Calculated properties

SevenNet-0+D3(BJ) (machine-learned potential) predicts that Al₂Ag₂Se₃Te [C2] has a volume of 25.7 Å³/atom. GGA-PBEsol gives Al₂MgGeN₄ [I4̄2m] a lowest zone-center optical phonon frequency (negative if imaginary) of 279.6 1/cm, a mean phonon thermal conductivity κph at a temperature of 300 K of 82.17 W/mK, a lattice thermal conductivity perpendicular to the c axis at room temperature of 83.09 W/mK, a lattice contribution to the c-axis thermal conductivity at room temperature of 80.33 W/mK and an isotropic average of the lattice thermal conductivity tensor at room temperature in the absence of isotopic disorder of 92.73 W/mK. MS-PBEl predicts that CdAlSbS [R3m] has a directionally averaged hole effective mass (harmonic mean) of 0.229 mₑ. GGA-PBEsol predicts that BaBi2Al2O7 [R32] has a volume of 17.6 Å³/atom. Experiment gives ZrO2 (tetragonal, P42/nmc) a refractive index of 2.05 (film, visible region, approximate). Experiment gives unstrained ZrO2 (tetragonal, P42/nmc) an electronic permittivity of 4.9 (average over directions). AM05 gives t-ZrO₂ ([100], [001] shear strain component = +1.5%) an orientationally averaged electronic relative permittivity εr,∞ of 5.536 and a directionally averaged long-wavelength refractive index of 2.353. HSE06+D3 gives BiMgCaI [R3̄m] a ρ_calc of 4.794 g/cm3, an average nearest-neighbor distance of 3.024 Å, a length of lattice vector a of 4.671 Å, a cell length c of 44.02 Å and an average distance from the Bi site to its 7 nearest neighbors of 3.069 Å. GGA-PBEsol gives HfIr2 [Cmmm] (remark: without LO-TO splitting) a highest phonon wavenumber at q = 0 (without LO–TO splitting) of 186 1/cm. GGA-PBEsol gives CuPtZr₄ [Cmmm] a lowest zone-center optical phonon frequency (negative if imaginary) of 47.41 1/cm.